Simulation summary

PBE run on (010) H-LaBO3 surface, t_film = 5.1 Å finished: specific surface energy = 0.93 J/m²
PET-OMat-S (machine-learned potential) run on α-GaN, neutral V_Ga, 36-atom simulation cell, Ga-rich chemical potentials finished: formation energy E_f = 7.22 eV
PBE run on SnSi2Ge3 in Imm2 (remark: doubtful: the gap is so narrow that the bands may be inverted) finished: average electron effective mass = 0.26 m0
r2SCAN run on WMo5 in C2/m, (100) surface, 3.8 Å film finished: WF = 4.06 eV